Computed values

Within r2SCAN+rVV10, the etch step (*Si)(*SiF)2SiF + H2O(g) → (*Si)(*SiF)2Si(OH) + HF(g) (H2O replacing F) on Si(110) with a monolayer of F (one on each outermost Si atom) (simulation box with 1.25 nm² in-plane area) is found to have a Si-O distance at the transition state (a bond that the reaction forms) of 1.82 Å, a F-H distance at the transition state (a bond that the reaction forms) of 1.41 Å, a scissile O–H bond length in the transition structure of 1.05 Å, a scissile Si–F bond length in the transition structure of 2.21 Å and a ν$_{imag}$(TS) (lower bound) of 272 cm⁻¹.